Simulation summary

DD-RSH-CAM gives substitutional Cu on the Mo site in molybdenite (MoS₂) (P6₃/mmc, hexagonal) (remark: this charge state isn't settled) a distance from the Cu atom to its nearest neighbour, S (charge -4) of 2.31 Å and a displacement of the Cu atom from the lattice site (charge -4) of 0.35 Å.
DD-r²SCAN gives substitutional Co on the Si site in zinc-blende Si₀.₅Ge₀.₅ (ordered-alloy cell, N↑ − N↓ equivalent to 1 μB with defect charge 0 and 2 μB with defect charge -1) (remark: may be a broken-symmetry spin state) a mass-weighted displacement ΔQ between the charge states (0/-1) of 1.82 amu^½ Å and a largest displacement of an atom between the charge states (0/-1) of 0.08 Å.
r²SCAN+rVV10//rev-vdW-DF2 gives Ir(Me-amd)(CO) adsorbed on Al/Ir-terminated IrAl(110) (Me-amd: N,N'-dimethylacetamidinate) (remark: the same calculation in rev-vdW-DF2 missed its lab check) a formation energy (against Ir(s), CH4(g), NH3(g), H2O(g) and H2(g)) of 5.25 eV.
r²SCAN+rVV10 predicts that a free-standing (011) film of 8 cation layers cut from polar orthorhombic (Pca21) HfO2 (polar axis c, at +3% biaxial strain, with 1 × (OH⁻ added on the positive face and H⁺ added on the negative face) per 39 Å² cell) (remark: not checked against measurements; rough, as the bare film leaves this phase) has an energy change from the bare film (per pair of charges put on the faces, taking up H2O, negative if favorable) of -1.497 eV.
r²SCAN+rVV10 gives the reaction Hf-O + H2O → Hf-OH + H-O of one molecule with one Hf-O bond in amorphous Hf2Si2O5N2 (at one 2.21 Å bond picked for a low transition state, with the attacked Hf bonded to 6 O, and the leaving O to 3 Hf at angles of 99° and 137° to the bond, in the product) (remark: a learned potential made the glass; other bonds change too; the attacked bond doesn't fully break) a Bader charge of the attacked Hf of 2.65 e, a Bader charge of the leaving O of -1.32 e, a Bader charge of the molecule's O of -1.34 e and a Bader charge of the transferred H of 0.63 e.
r²SCAN predicts that an O interstitial in α-quartz O₂Si (P3₂21, trigonal) (spin magnetic moments of 1 and 0 μB in charge states +1 and 0, respectively, metastable in charge state +1) (remark: this method missed its lab check) has a transition level above valence band (+1/0) of 0.26 eV and a transition level below conduction band (+1/0) of 6.35 eV.
r²SCAN gives an O atom (bonded to 2 In and 2 Ga at 1.86 to 2.45 Å) in amorphous In-Ga mixed oxide with a molar In-to-Ga ratio of 2:1 (melt-quench model no. 2, without defects) (remark: such values missed their lab check; a learned potential made the glass) a quadrupole coupling C_Q of ¹⁷O of 4.53 MHz and a field-gradient asymmetry η of 0.74.
r²SCAN gives a Zn atom (bonded to 4 O; 2.53 Å from the defect) at interstitial H (charge -1; as a hydroxyl; nearest metals Ga at 2.4 Å, Ga at 2.5 Å, Zn at 2.5 Å, Ga at 2.8 Å and In at 2.8 Å) in amorphous InGaZnO4 (cooled at 3 K/ps) (remark: such values missed their lab check; a learned potential made the glass; the structure isn't a minimum in HSE06; metals trap two of the electrons, and in HSE06 such forms are almost never as stable as charge +1; includes a lasting rearrangement of the glass; the sign means little, as η is near 1) a quadrupole coupling C_Q of ⁶⁷Zn of -23.5 MHz and a field-gradient asymmetry η of 1.
RPBE ΔSCF on r²SCAN+rVV10 geometries gives a C atom (in C9H24NO3Si, which has no bond to the surface; bonded to 2 H, N and C) of reacted (3-aminopropyl)triethoxysilane (turned into C9H24NO3Si (with H from the slab, with no bond to the surface)) on (0001) surface of ruthenium with every fcc hollow occupied by one hydrogen atom (at a coverage of 0.63/nm²) (remark: its lab check passed, but had no case like this; other products may be lower; the hole is probably overscreened in this small cell) a core-level C 1s binding energy (from the Fermi level, calibrated to one measured line) of 287.38 eV.
PBE0-D3(BJ)//ωB97X-D3(BJ) predicts that the gas-phase dissociative electron attachment e⁻ + CH3F → CH3⁻ + F (remark: not checked against measurements) has a thermochemical threshold energy at 0 K of 4.69 eV.
r²SCAN-D4/SMD//B3LYP-D4 gives the aqueous cleavage of the Si-O bond of Si(OH)2-O in the ring Si(OH)2O(Si(OH)2O)2 (a cluster model of strained SiO2) by acid hydrolysis with H3O⁺ (with 3 extra explicit water molecules and 1 M etchant, via an associative route) (remark: this method missed its lab check; probably too high, as the hydronium must stay beside the bond) a Gibbs energy barrier at 25 °C (largest rise from the reactants or any minimum reached first) of 86.0 kJ/mol and a log10 of the Eyring rate per bond in s⁻¹ (25 °C, 1 mol/L of etchant) of -2.3.
PBEsol ΔSCF on r²SCAN+rVV10 geometries predicts that a surface Ti atom (bonded to 5 N, and to F of the adsorbate; level with the adsorbate-free surface's top heavy atom; one of 4 alike) beside intact adsorbed MoF6 on TiN(100) (clean surface) (at a coverage of 0.86/nm²) (remark: its lab check passed, but had no case like this) has a core-level Ti 2p3/2 binding-energy shift (relative to the substrate's own line) of 0.19 eV.
LAK on r²SCAN geometries gives a Ga atom (neighbours O at 1.83, 1.85 and 1.88 Å; nearest metal Ga at 2.97 Å; 1.94 Å from the defect) with the most spin in its sphere at an O vacancy (charge +1; the missing O was bonded to 1 Ga and 2 Zn; nearest metals Ga at 1.9 Å, Zn at 2.1 Å, Zn at 2.5 Å, Zn at 3.2 Å and Ga at 3.3 Å) in amorphous In-Ga-Zn oxide (In:Ga:Zn = 1:1:2) (remark: not checked against measurements; a learned potential made the glass; the isotropic part lacks core polarization; this form is never the stable one in HSE06) an isotropic ⁶⁹Ga hyperfine coupling of 1941 MHz, a principal ⁶⁹Ga hyperfine value (smallest in size) of 1869 MHz, a principal ⁶⁹Ga hyperfine value (middle in size) of 1871 MHz and a principal ⁶⁹Ga hyperfine value (largest in size) of 2083 MHz.
HSE06 on r²SCAN geometries predicts that a Ga atom (neighbours O at 1.81, 1.83, 1.85 and 1.86 Å; nearest metal Zn at 3.05 Å; 4.11 Å from the defect) at an O vacancy (charge +1; the missing O was bonded to 2 Ga and 1 Zn; nearest metals Ga at 1.9 Å, Zn at 2.2 Å, Ga at 2.9 Å, Ga at 3.0 Å and Ga at 3.6 Å) in amorphous Ga-Zn mixed oxide with a molar Ga-to-Zn ratio of 1:1 (remark: not checked against measurements; a learned potential made the glass; this method's Ga and In couplings were 30 to 70% too small in two measured radicals; the isotropic part lacks core polarization; this form is never the stable one in HSE06) has an isotropic ⁶⁹Ga hyperfine coupling of -21.2 MHz, a principal ⁶⁹Ga hyperfine value (smallest in size) of -20.3 MHz, a principal ⁶⁹Ga hyperfine value (middle in size) of -21.3 MHz and a principal ⁶⁹Ga hyperfine value (largest in size) of -21.9 MHz.
r²SCAN with semicore states predicts that a Zn atom (bonded to 4 O at 1.87 to 2.08 Å) in non-crystalline In–Ga–Zn oxide with [In]:[Ga]:[Zn] = 5:1:3 (melt-quench model no. 2, without defects) (remark: such values missed their lab check; a learned potential made the glass) has a quadrupole coupling C_Q of ⁶⁷Zn of -23.8 MHz.
DD-RSH-CAM predicts that substitutional Ru on the C site in beta-CSi has a distance from the Ru atom to its nearest neighbour, Si (charge +2) of 2.20 Å, a displacement of the Ru atom from the lattice site (charge +2) of 0.89 Å, a distance from the Ru atom to its nearest neighbour, Si (charge +1) of 2.15 Å, a displacement of the Ru atom from the lattice site (charge +1) of 0.96 Å, a distance from the Ru atom to its nearest neighbour, Si (charge 0) of 2.15 Å and a displacement of the Ru atom from the lattice site (charge 0) of 0.00 Å.
ωB97M-V//ωB97X-D3(BJ) gives the gas-phase dissociative ionization e⁻ + TeMe(SiH3) → Te(SiH3) + CH3⁺ + 2 e⁻ (remark: not checked against measurements) a thermochemical threshold energy at 0 K of 11.90 eV.
r²SCAN+rVV10 predicts that the etch step (*Si)2(*SiH)SiH + HCl(g) → (*Si)2SiHCl + *SiH2 (HCl breaking the Si-Si dimer bond) on Si(100)-(2×1), with one H on each dimer atom (1.18 nm² cell) (remark: this method missed its lab check on barriers) has an activation barrier (from the adsorbed state) of 1.31 eV, a transition-state energy (relative to the separated reactants) of 1.18 eV, a reverse barrier of 2.12 eV and an overall barrier (largest rise from any state to a later one) of 1.31 eV.
GGA-PBEsol gives a superlattice of alternating rutile TiO₂ and ZrO₂ layers in the (101) orientation (2 cation layers alternating with 1, unstressed P21/c phase, parent rutile axes, single-domain state at 0 K, strain held fixed) (remark: the same calculation in r2SCAN+rVV10 missed its lab check; the rutile cell can't hold a distortion that may lower it; undoped rutile TiO2 comes out much too soft) a mean static permittivity of 121, a static permittivity normal to the layers of 108, a static permittivity along a of 72.0, a static permittivity along b of 172 and a static permittivity along c of 119.
rev-vdW-DF2 gives As_Mo in Mo(100) (site depth 4.6 Å) (remark: this method missed its lab check on pure metals) a substitution energy (As taken from gaseous AsH3 minus 3/2 H2, Mo returned to solid Mo) of -0.08 eV.
optB88-vdW//rev-vdW-DF2 gives the reaction Ni(dmap)* + H* → Ni* + Hdmap* on Ni-terminated δ-Ni2Si(100) (axes b < a < c) (Hdmap: 1-dimethylamino-2-propanol, dmap: 1-dimethylamino-2-propoxide) (remark: this method puts whole depositions too far uphill) a reaction energy (each species adsorbed separately) of 0.32 eV.
r²SCAN+rVV10 gives Ga-doped wurtzite Al₀.₇₅Sc₀.₂₅N with Ga on 8.33% of cation sites (uniform switching path through layered-hexagonal, (0001) film, ε_biax = +1%, one quasirandom Al₃₂Sc₁₂Ga₄N₄₈ cell) (remark: not checked against measurements) a switching barrier of 240.8 meV per formula unit and an energy of the reversed state relative to the start, with the dopants left in place of 5.0 meV per formula unit.
r²SCAN + T-matrix and Boltzmann transport gives W on B's site in cubic BAs (F-43m) (charge -1, W relaxed off the site, like an interstitial beside a vacancy, no free-carrier scattering, 1e20 defects/cm³) (remark: this method missed its lab check on dopants that give free carriers; rough, as its electronic state depends on the k-points) a mean phonon-defect scattering rate from the mass change alone (1.5 THz) of 1.8 ns⁻¹, a mean phonon-defect scattering rate from the mass change alone (2 THz) of 9.3 ns⁻¹, a mean phonon-defect scattering rate from the mass change alone (3 THz) of 240 ns⁻¹, a mean phonon-defect scattering rate from the mass change alone (4 THz) of 93 ns⁻¹, a mean phonon-defect scattering rate from the mass change alone (6 THz) of 41 ns⁻¹ and a mean phonon-defect scattering rate from the mass change alone (8 THz) of 65 ns⁻¹.
r²SCAN+rVV10 predicts that the 180° DW on (100) in o-ZrO₂ (Pca21) (tetragonal displacement pattern conserved, polar layers translated by 1/2 unit cell, (ε_a, ε_b) = (0%, -3%) perpendicular to P) has a mean bond length of Zr (inside a domain) of 2.149 Å, a mean bond length of Zr (at the wall) of 2.156 Å and a mean bond length of Zr (at the moving wall's transition state) of 2.158 Å.